First-principles data

1. Hf₂GaN in R3m, rhombohedral: PBEsol density of states within about 0.2 eV of the Fermi level 0.335 states/eV per atom, mean Fermi velocity 5.246 10⁵ m/s, shear modulus (Hill average) 107.0 GPa, Young's modulus (Hill average) 264.4 GPa, elastic constant C11 312.1 GPa, elastic constant C12 88.17 GPa
2. NiSn in P6₃/mmc, hexagonal, +0.75% uniaxial strain along [0001]: PBEsol density of states within about 0.2 eV of the Fermi level 0.522 states/eV per atom, mean Fermi velocity 6.981 10⁵ m/s, energy relative to the unstrained cell 0.376 meV/atom, uniaxial stress, positive in tension 1.013 GPa